DFT results

Formula, Functional, Remark, Energy relative to the fcc structure [meV/atom]
body-centered cubic Pt, DFT-PBE, doubtful: it includes the strain energy of another functional's geometry, 120.6